Calculated properties

| compound | space group | case | theory | remark | result | measured |
|---|---|---|---|---|---|---|
| YSc6InN8 | C2/m | O substituting for N (next to 4 Sc and 2 Y), 1 in 16 | r²SCAN | - | substitution energy E_sub -3.07 eV | - |
| Sr₂CuGe₂(010) slab | C2/m | film thickness 8.7 Å | r²SCAN | - | specific surface energy 0.88 J m⁻² | - |
| Au₂In₂SnSb | P4̄m2 | lead substitutional on antimony (Pb_Sb), 1 of 4 replaced | GGA-PBEsol | - | mean density of states in a window of roughly ±0.4 eV centred on E_F 0.419 states/eV per atom | - |
| PbBrI | P6̄2m | - | GGA-PBEsol | - | elastic modulus C33 47.15 GPa; elastic modulus C44 22.41 GPa; ν_H 0.410 | - |
| YbCrO3 | Pnma | - | mTASK | 4f levels left out; 4f moments left out | maximum local spin moment 3.045 μ_B | ordered moment = 2.8 μB (orthorhombic perovskite, for Cr, neutron diffraction) |
| InBi₂Te₄ | R3̄m | neutral bismuth interstitial (Biᵢ), 28-site supercell, all Δμ = 0 relative to the elemental phases | DFT-LDA | doubtful: it includes the strain energy of another functional's geometry | energy of formation 0.55 eV | - |
| Hf₂TaSi₂ | - | (100) thin film, roughly 14 angstroms thick, using the ordered phase's crystallographic axes | r²SCAN | - | E_vac − E_F 3.99 eV | - |
| CaAg₂GeF₈ | Cmmm | neutral germanium interstitial (Geᵢ), supercell size: 24 atoms | HSE | - | theoretical largest eigenvalue gap in the neighborhood of the Fermi level 2.505 eV; theoretical energy gap between occupied and unoccupied states 1.340 eV | - |
| HfZrCoSi2 | I-4m2 | - | PET-OMat-S (machine-learned potential) | - | mean atomic volume 16.5 Å³/atom | - |
| Ta₂Ge(101) slab | I4/mcm | film thickness 6.0 Å | r²SCAN | - | E_vac − E_F 3.97 eV | - |
| Cu₂InAlTe₄(100) slab | I4̄2m | film thickness 15.2 Å | GGA-PBEsol | - | valence band maximum below the vacuum level 4.46 eV | - |
| 1T'-tantalum(IV) telluride | - | iodine substitutional on tellurium (I_Te) (site 2 of 3), 1 of 18 replaced | PET-OMat-S (machine-learned potential) | doubtful: it includes the strain energy of another functional's geometry | substitution energy E_sub 0.04 eV | - |
| FeMn₂Pd₂Ni₃ | P2/m | - | r²SCAN | not the ground state | mean nearest-neighbour (NN) distance of manganese for a coordination number of 12 2.647 Å | - |
| thortveitite (Sc2Si2O7) | C2/m | Cr substituting for Sc, 1 in 8 | r²SCAN | doubtful: the cell isn't fully relaxed | theoretical largest eigenvalue gap in the neighborhood of the Fermi level 3.274 eV; theoretical energy gap between occupied and unoccupied states 3.274 eV | - |
| SrWO4 | C2/c | V substituting for Sr, 1 in 4 | r²SCAN | - | substitution energy E_sub 4.55 eV | - |
| LaNiCu₁₁ | P1̄ | neutral hydrogen at an interstitial site (Hᵢ), supercell size: 26 atoms | r²SCAN | - | mean density of states in a window of roughly ±0.4 eV centred on E_F 0.351 states/eV per atom | - |